With r²SCAN+rVV10, we obtain for SrO(110) (rock salt structure) covered by Ir(001) (remark: this method failed a lab check: a work of adhesion's change between two substrates) a reversible work per unit area to separate the interface into two free surfaces of 2.08 J/m2, a work of adhesion Wad (at most 2γ_metal) of 2.08 J/m2 and a contact angle of 114 degrees.
With r²SCAN+rVV10 with HSE06 band edges, we obtain for I4/mmm Bi2O2Se(103) on P-4m2 AlGaAs2(100) [zincblende (110)] a barrier height for holes going from the film to the substrate of -0.68 eV.
Calculations on Pm-3m CsPbBr3(100) on P63mc InN(11-20) with r²SCAN+rVV10 with HSE06 band edges yield a barrier height for holes going from the film to the substrate of 0.87 eV.
With r²SCAN+rVV10, we obtain for the NiO(100)/CaS(100) interface a work per unit area to separate the interface into two free surfaces of 0.69 J/m2, a shortest interfacial contact distance of 2.69 Å and an interface dipole potential of 0.89 eV.
Calculations on GaP(110) on an InGaN2(100) [wurtzite (11-20)] substrate with r²SCAN+rVV10 with HSE06 band edges yield a barrier height for holes going from the film to the substrate of 0.29 eV and a barrier height for electrons going from the substrate to the film of 0.90 eV.
Calculations on Amm2 SrNb6O16(010) on Fm-3m MgSe(100) with r²SCAN+rVV10 yield a work per unit area to separate the interface into two free surfaces of 0.65 J/m2, a shortest interfacial contact distance of 1.97 Å and an interface dipole potential of 0.17 eV.
With r²SCAN+rVV10, we obtain for the SrPd5(0001)/ScNi2(111) interface a work per unit area to separate the interface into two free surfaces of 4.59 J/m2, a shortest interfacial contact distance of 2.46 Å and a ΔΦ (film relative to the substrate) of 1.25 eV.
With r²SCAN+rVV10 with HSE06 band edges, we obtain for a TiGe2(010) contact on RuAl2(111) (remark: this method failed a lab check: a barrier's change between two metals on one substrate) a φBn of 0.81 eV and a φBp of -0.21 eV.
Calculations on β-Ga2O3(-201) covered by ZrB2 with r²SCAN yield an areal energy density of the interface of -1.23 J/m2.
With r²SCAN+rVV10, we obtain for the SrAgP(10-10)/VS4(11-1) interface a work per unit area to separate the interface into two free surfaces of 0.42 J/m2, a shortest interfacial contact distance of 2.64 Å and an interface dipole potential of -0.22 eV.
Calculations on Mg2SiO4(101) on a CaH2(001) substrate with r²SCAN+rVV10 with HSE06 band edges yield a barrier height for holes going from the film to the substrate of -1.57 eV and a barrier height for electrons going from the substrate to the film of 1.08 eV.
Calculations on the monoclinic Ga2O3(100)/cubic CsPbBr3(100) interface with r²SCAN+rVV10 yield a work per unit area to separate the interface into two free surfaces of 0.46 J/m2, a shortest interfacial contact distance of 2.91 Å and an interface dipole potential of 0.34 eV.